AlCpI adsorbed on Al-terminated Ni2Al3(10-11) | rev-vdW-DF2 | shortest Al-Al bond length at the adsorbate/surface interface 2.63 Å | minimum adsorbate–surface C–Al distance 2.05 Å | minimum adsorbate–surface I–Al distance 2.81 Å | d_max(C-C) within the adsorbate 1.55 Å | intramolecular Al–C bond length of the adsorbed species 1.99 Å | intramolecular Al–I bond length of the adsorbed species 2.80 Å
AlH2F adsorbed on Al-terminated D023-ZrAl3(110) | rev-vdW-DF2 | shortest Al-Al bond length at the adsorbate/surface interface 2.70 Å | minimum adsorbate–surface Al–Zr distance 2.90 Å | minimum adsorbate–surface F–Al distance 1.89 Å | minimum adsorbate–surface H–Al distance 1.74 Å | intramolecular Al–F bond length of the adsorbed species 1.86 Å | longest aluminum-hydrogen bond length in the adsorbate 1.83 Å
AlH3(N(CH3)3) adsorbed on Al/Sc-terminated Al3Sc(111) precovered with 2.5 Me-amd per nm², 2.03 nm² cell, Me-amd: N,N'-dimethylacetamidinate | rev-vdW-DF2 (remark: the layer rearranges into a higher form than its reference, and a lower one may exist; it may split as it lands) | shortest Al-Al bond length at the adsorbate/surface interface 2.73 Å | minimum adsorbate–surface Al–Sc distance 2.87 Å | minimum adsorbate–surface H–Al distance 1.89 Å | minimum adsorbate–surface H–Sc distance 1.99 Å | intramolecular Al–N bond length of the adsorbed species 2.16 Å | intramolecular C–N bond length of the adsorbed species 1.48 Å